Calculated properties

Within DFT (LDA), the W3Ta (110) surface (Fm-3m) (9.0 Å thick layer) (remark: doubtful) is found to have a density of states N(E) averaged over approximately E_F ± 0.2 eV of 0.679 states/eV per atom. Within DFT-r2SCAN, the Al3Co (111) surface (Pm-3m) (13.0 Å thick layer) is found to have a density of states N(E) averaged over approximately E_F ± 0.2 eV of 0.407 states/eV per atom. the fluorite-type NiSi2 (111) surface (9.3 Å thick layer) was studied in DFT-PBE, where its density of states N(E) averaged over approximately E_F ± 0.2 eV equals 0.347 states/eV per atom. The (100) surface of Cu2Sb (P4/nmm) (4.0 Å film) was studied in DFT-PBEsol, where its density of states N(E) averaged over approximately E_F ± 0.2 eV equals 0.827 states/eV per atom. Within DFT-PBE, the MoW (010) surface (Cmmm) (9.0 Å thick layer) is found to have a density of states N(E) averaged over approximately E_F ± 0.2 eV of 0.797 states/eV per atom. the TaSiC2 (11-20) surface (R3m) (9.6 Å thick layer) was studied in RPBE, where its density of states N(E) averaged over approximately E_F ± 0.2 eV equals 0.239 states/eV per atom. The (001) surface of rock-salt TiN (Fm-3m) (6.4 Å film) was studied in WC, where its density of states N(E) averaged over approximately E_F ± 0.2 eV equals 0.399 states/eV per atom. Within DFT (LDA), the MoTaC2 (11-20) surface (P-6m2) (8.8 Å thick layer) is found to have a density of states N(E) averaged over approximately E_F ± 0.2 eV of 0.554 states/eV per atom. Within DFT-PBEsol, the half-Heusler BiCuMg (110) surface (6.7 Å thick layer) is found to have a density of states N(E) averaged over approximately E_F ± 0.2 eV of 0.326 states/eV per atom. the Co3Fe (110) surface (Pmmm) (8.0 Å thick layer) was studied in DFT-PBEsol, where its density of states N(E) averaged over approximately E_F ± 0.2 eV equals 1.075 states/eV per atom, its spin polarisation of the electronic states near the Fermi level equals -63.99 % and its maximum atom-resolved spin moment equals 2.711 μB. Within DFT-PBEsol, the (100) surface of BaAl4 (I4/mmm) (13.6 Å film) (remark: doubtful) is found to have a density of states N(E) averaged over approximately E_F ± 0.2 eV of 0.375 states/eV per atom. Within DFT-PBE, the NbMoAs2 (10-10) surface (P-3m1) (8.6 Å thick layer) is found to have a density of states N(E) averaged over approximately E_F ± 0.2 eV of 0.803 states/eV per atom.